Q: What does SevenNet-0+D3(BJ) (machine-learned potential) give for In3GaSe3S in Cm?
A: The formation energy is -0.54 eV per atom.

In the lab, unstrained SiC (cubic, F-43m) shows a smallest direct gap of 6.0 eV (300 K).
Q: What does DFT (r2SCAN) give for 33R-SiC ((11-20) biaxial strain, ε = +0.5%)?
A: The calculated smallest direct gap is 3.512 eV.

Task: estimate the DFT (LDA) result for Cu3Sn in I4/mmm.
Answer: lowest optical phonon at the zone centre (negative if imaginary) 109.9 cm⁻¹

Q: What does MACE-MPA-0 (machine-learned potential) give for Bi2O2Te in I4/mmm (-1.6% biaxial strain in the (001) plane)?
A: The lowest optical phonon at the zone centre (negative if imaginary) is 42.30 cm⁻¹.

Q: What does DFT (PBEsol) give for YNiB2 in Amm2 (at 4 GPa)?
A: The volume is 12.9 Å³ per atom.

Task: estimate the DFT (r2SCAN) result for Be1 Cu1 P1 in R-3m, no. 166.
Answer: hole mass (harmonic mean over directions) 0.238 m_e

Q: What does DD-r²SCANH give for Cd3ZnS3Te in Pm (+1% biaxial strain in the (010) plane, other dimensions held)?
A: The calculated band gap is 2.07 eV.

Task: estimate the DFT (r2SCAN) result for B2 Ga1 Sb3 in P3m1, no. 156 (remark: without LO-TO splitting).
Answer: highest zone-center phonon frequency 580 cm⁻¹

Q: What does DFT (PBEsol) give for Pd1 V3 in Cmmm, no. 65?
A: The bulk modulus is 208 GPa.

Q: What does hybrid DFT (HSE06) give for ordered Sn0.2Ge0.4Si0.4 in R3m, no. 160?
A: The formation energy is 0.10 eV per atom.

Task: estimate the hybrid DFT (HSE06) result for In1 Li5 O4 in P2/m, no. 10.
Answer: volume 9.1 Å³ per atom

Task: estimate the hybrid DFT (HSE06) result for Ge1 La2 Rh3 in R-3m, no. 166 (in the Y2Rh3Ge lattice).
Answer: density of states within about 0.2 eV of the Fermi level 0.407 states/eV per atom